Computed values

Q: What does DFT-PBE give for the Ge₂BiSbTe₅ (010) surface (Cm) (12.3 Å thick layer)?
A: The electron affinity is 4.01 eV.

Q: What does RPBE+D3 give for a sheet of As2Se3 (C2/m) (1 layer)?
A: The electron affinity is 4.22 eV.

Measurements on CdTe (F-43m) find an electron affinity of 4.28 eV (p-type).
Task: estimate the HSE06@PBE result for the (10-10) surface of wurtzite CdTe (P63mc) (15.9 Å film).
Answer: electron affinity 3.80 eV

Task: estimate the DFT-PBE result for the HZO (010) surface (P2₁/m) (7.1 Å thick layer).
Answer: electron affinity 2.29 eV

As measured, SiO2 (amorphous) has an electron affinity of 0.9 eV (300 K, approximate).
Q: What does DFT (LDA) give for the silicon dioxide (010) surface (Cc) (13.2 Å thick layer)?
A: The electron affinity is 5.30 eV.

Q: What does HSE06@PBE give for the zinc-blende SiGe (110) surface (hydrogen-terminated film, 7.8 Å thick)?
A: The electron affinity is 3.08 eV.

Task: estimate the DFT-PBEsol result for a freestanding sheet of Sn₂Pt₂S₇Se (Cm) (1-layer) (remark: doubtful).
Answer: electron affinity 4.78 eV

Q: What does HSEsol give for the Mg₃ZnO₄ (112̄0) surface (R3̄m) (7.5 Å thick layer)?
A: The electron affinity is 2.87 eV.

Task: estimate the DFT-HSE06 result for the PbSn₂SSe₂ (101̄0) surface (P3̄m1) (14.5 Å thick layer).
Answer: electron affinity 4.06 eV

In the lab, PbS (Fm-3m) shows an electron affinity of 4.6 eV (300 K).
Q: What does r2SCAN+rVV10 give for a (001) slab of galena (lead(II) sulfide) (Fm3̄m) (9.0 Å thick layer)?
A: The electron affinity is 3.36 eV.

Task: estimate the DFT (LDA) result for a sheet of Sb4S3Se3 (Pmn21) (2 layers).
Answer: electron affinity 4.63 eV

Task: estimate the DFT (LDA) result for the scandium aluminate (112̄0) surface (R3c) (7.6 Å thick layer).
Answer: electron affinity 3.33 eV